r2SCAN predicts that Ba$_{3}$Pd$_{4}$Al$_{2}$ [C2/m, #12] has a L* (CIELAB colour) of 76, a CIELAB a* of 1, a yellowness (b*) of 7 and a chroma C* of 7.
r2SCAN predicts that CaNi$_{6}$As$_{4}$ [P-6m2, #187] has a L* (CIELAB colour) of 73, a CIELAB a* of -1, a yellowness (b*) of 4 and a chroma C* of 4.
r2SCAN gives Mg$_{3}$CoAl$_{3}$Si$_{2}$ [P-62m, #189] a L* (CIELAB colour) of 83, a CIELAB a* of 0.00, a yellowness (b*) of -2 and a chroma C* of 2.
r2SCAN predicts that Ta4WMo [P4/mmm] has a L* (CIELAB colour) of 77, a CIELAB a* of 1, a yellowness (b*) of 1 and a chroma C* of 2.